low-density amorphous structure of InGaZnO4 at 4.75 grams per cubic centimetre, In atom (bonded to 4 O; to 5 O without the defect; 2.44 Å from the defect) at an O vacancy holding two H (charge 0; as two H on metals; the missing O was bonded to 2 In and 1 Ga; nearest metals Ga at 1.7 Å, In at 2.0 Å, In at 2.4 Å, Ga at 3.3 Å and Zn at 3.8 Å) by DFT-r2SCAN (remark: such values missed their lab check, which had only other elements; a learned potential made the glass) => ¹¹⁵In quadrupole coupling C_Q (eQV_zz/h) -408 MHz, asymmetry ηQ of the quadrupole coupling tensor 0.80
amorphous indium gallium oxide with an atomic In:Ga ratio of 1:1, In atom (bonded to 4 O; to 6 O without the defect; 3.62 Å from the defect) at interstitial H (charge -1; as a hydroxyl; nearest metals Ga at 2.4 Å, In at 2.6 Å, In at 2.7 Å, Ga at 2.8 Å and Ga at 2.9 Å) by DFT-r2SCAN (remark: such values missed their lab check, which had only other elements; a learned potential made the glass; the structure isn't a minimum in HSE06; metals trap two of the electrons, and in HSE06 such forms are almost never as stable as charge +1; includes a lasting rearrangement of the glass) => ¹¹⁵In quadrupole coupling C_Q (eQV_zz/h) -230 MHz, asymmetry ηQ of the quadrupole coupling tensor 0.31
amorphous In-Ga-Zn oxide (In:Ga:Zn = 1:1:2), In atom (bonded to 4 O at 2.03 to 2.09 Å), defect-free, quenched sample 4 by r2SCAN with semicore states (remark: such values missed their lab check, which had only other elements; a learned potential made the glass) => ¹¹⁵In quadrupole coupling C_Q (eQV_zz/h) 137 MHz
amorphous 5:1:3 indium-gallium-zinc oxide, In atom (bonded to 6 O; 3.19 Å from the defect) at an O vacancy holding one H (charge +1; as H on metal; the missing O was bonded to 2 In and 1 Zn; nearest metals In at 2.1 Å, In at 2.1 Å, Zn at 2.2 Å, In at 3.2 Å and Zn at 3.2 Å) by DFT-r2SCAN (remark: such values missed their lab check, which had only other elements; a learned potential made the glass; the sign means little, as η is near 1) => ¹¹⁵In quadrupole coupling C_Q (eQV_zz/h) -78 MHz, asymmetry ηQ of the quadrupole coupling tensor 0.95
amorphous 4:2:3 indium-gallium-zinc oxide, In atom (bonded to 6 O at 2.12 to 2.43 Å), quenched, defect-free, sample ID 6 by HSE06 on r2SCAN geometries (remark: such values missed their lab check, which had only other elements; a learned potential made the glass; the sign means little, as η is near 1) => ¹¹⁵In quadrupole coupling C_Q (eQV_zz/h) -161 MHz
amorphous 3:1:1 indium-gallium-zinc oxide, In atom (bonded to 5 O; 3.94 Å from the defect) at interstitial H (charge +1; as a hydroxyl; nearest metals Ga at 2.5 Å, Zn at 2.6 Å, In at 2.7 Å, In at 2.9 Å and In at 3.1 Å) by DFT-r2SCAN (remark: such values missed their lab check, which had only other elements; a learned potential made the glass) => ¹¹⁵In quadrupole coupling C_Q (eQV_zz/h) 153 MHz, asymmetry ηQ of the quadrupole coupling tensor 0.17
amorphous In-Ga-Zn oxide (In:Ga:Zn = 3:1:2), In atom (neighbours O at 2.12, 2.12, 2.20 and 2.20 Å; H at 1.84 Å; nearest metal Ga at 3.19 Å; 1.84 Å from the defect) at an O vacancy holding two H (charge +2; as one H on metal and a hydroxyl; the missing O was bonded to 2 In, 1 Ga and 1 Zn; nearest metals In at 2.0 Å, In at 2.2 Å, Ga at 2.2 Å, Zn at 2.9 Å and Ga at 3.4 Å) by LAK on r2SCAN geometries (remark: such values missed their lab check, which had only other elements; a learned potential made the glass) => ¹¹⁵In quadrupole coupling C_Q (eQV_zz/h) -156 MHz, asymmetry ηQ of the quadrupole coupling tensor 0.57
amorphous In-Ga-Zn oxide (In:Ga:Zn = 1:1:4), In atom (with a share of the trapped electrons; neighbours O at 2.17, 2.20, 2.23, 2.27 and 2.57 Å; nearest metal Ga at 2.82 Å; 1.77 Å from the defect) at an O vacancy (charge 0; the missing O was bonded to 1 In, 1 Ga and 1 Zn; nearest metals Ga at 1.4 Å, In at 1.8 Å, Zn at 2.5 Å, In at 3.5 Å and In at 3.5 Å) by DFT-r2SCAN (remark: such values missed their lab check, which had only other elements; a learned potential made the glass) => ¹¹⁵In quadrupole coupling C_Q (eQV_zz/h) -104 MHz, asymmetry ηQ of the quadrupole coupling tensor 0.85
amorphous 2:1:2 indium-gallium-zinc oxide, In atom (bonded to 6 O at 2.11 to 2.28 Å), quenched, defect-free, sample ID 4 by LAK on r2SCAN geometries (remark: such values missed their lab check, which had only other elements; a learned potential made the glass) => ¹¹⁵In quadrupole coupling C_Q (eQV_zz/h) 145 MHz
amorphous In-Zn oxide (In:Zn = 1:3), In atom (bonded to 6 O; 3.31 Å from the defect) at interstitial H (charge -1; as a hydroxyl; nearest metals Zn at 2.2 Å, Zn at 2.4 Å, Zn at 2.4 Å, In at 2.6 Å and Zn at 2.7 Å) by LAK on r2SCAN geometries (remark: such values missed their lab check, which had only other elements; a learned potential made the glass; it may ionize in a larger cell; metals trap two of the electrons, and in HSE06 such forms are almost never as stable as charge +1; includes a lasting rearrangement of the glass) => ¹¹⁵In quadrupole coupling C_Q (eQV_zz/h) -287 MHz
amorphous indium gallium oxide with an atomic In:Ga ratio of 3:1, In atom (bonded to 5 O at 2.13 to 2.24 Å), quenched, defect-free, sample ID 4 by DFT-r2SCAN (remark: such values missed their lab check, which had only other elements; a learned potential made the glass) => ¹¹⁵In quadrupole coupling C_Q (eQV_zz/h) 213 MHz, asymmetry ηQ of the quadrupole coupling tensor 0.23
amorphous indium zinc oxide with an atomic In:Zn ratio of 1:2, In atom (bonded to 5 O; to 6 O without the defect; 3.33 Å from the defect) at interstitial H (charge -1; as H on metal; nearest metals Zn at 1.6 Å, Zn at 1.8 Å, Zn at 2.3 Å, Zn at 3.1 Å and In at 3.3 Å) by LAK on r2SCAN geometries (remark: such values missed their lab check, which had only other elements; a learned potential made the glass; usually not the lowest form at this charge; includes a lasting rearrangement of the glass) => ¹¹⁵In quadrupole coupling C_Q (eQV_zz/h) 86 MHz